First-principles data

scandium-doped o-HfO2 (Pbcn), dopant content 6.25% of cation sites, compensating oxygen-vacancy content 1.56% of oxygen sites, epitaxially strained to the (001) plane of the polar phase at -1% biaxial strain, in its own lowest-energy orientation, single Hf30Sc2O63 SQS | r2SCAN+rVV10 | effective coordination number of Sc 5.4 | mean bond length of Sc 2.082 Å | effective coordination number of Hf 5.8 | mean bond length of Hf 2.079 Å | effective coordination number of O 2.9 | mean bond length of O 2.080 Å
nonpolar orthorhombic Pbcn polymorph of HfO2 at cation fractions of 12.5% Sc and 6.25% Mo, σ = 0, single SQS configuration, Hf26Sc4Mo2O64 | r2SCAN+rVV10 | effective coordination number of Sc 5.7 | mean bond length of Sc 2.097 Å | effective coordination number of Hf 5.7 | mean bond length of Hf 2.075 Å | effective coordination number of Mo 5.0 | mean bond length of Mo 1.877 Å